Calculated properties

Formula; Space group; measured; Theory; Result
rhombohedral SrIn2P2; R-3m, No. 166; -; DFT (r2SCAN); net magnetization 0.0 μB per atom
tetragonal CsHgCl2F; I4/mcm, No. 140; -; r²SCAN+rVV10; E_f -1.7 eV atom⁻¹
Be2As2O7; P-3; -; r²SCAN+rVV10; net magnetization 0.0 μB per atom
orthorhombic CdSiAs2; C222, No. 21; -; r²SCAN+rVV10; net magnetization 0.0 μB per atom
tetragonal LiCu2AsSe4; I-4, No. 82; -; hybrid DFT (HSE06); calculated bandgap energy 0.6 eV
rhombohedral CaTiO3; R-3, No. 148; CaTiO3 (perovskite, Pnma): electronic permittivity = 6.3; DFT (r2SCAN); r2SCAN-calculated ε_inf 4.34
AuBr; P42/ncm; "AuBr (phase not stated): cohesive energy = 122.3 kcal/mol (298 K); AuBr (tetragonal): density = 8.2 g/cm³ (298 K)"; DFT (r2SCAN); "calculated density 7.85 g/cm³; decomposition energy (negative if stable) -22 meV/atom; cohesive energy 2.54 eV atom⁻¹"
triclinic NaMnB2O5; P-1, No. 2; -; r²SCAN+U; net magnetization 0.0 μB per atom
triclinic TlAlSi2S6; P1, No. 1; -; hybrid DFT (HSE06); calculated smallest valence-to-conduction band separation at the same k-point 4.17 eV
rutile HfO2; P42/mnm; HfO2 (phase not stated): smallest direct gap = 5.9 eV; DFT (r2SCAN); calculated smallest valence-to-conduction band separation at the same k-point 4.53 eV
monoclinic Rb2Bi2(SeO3)3F2; Cm, No. 8; -; DFT (r2SCAN); calculated smallest valence-to-conduction band separation at the same k-point 3.80 eV
tetragonal HfVGe; I4/mmm, No. 139; -; DFT (PBE); average volume per atom 17 Å³/atom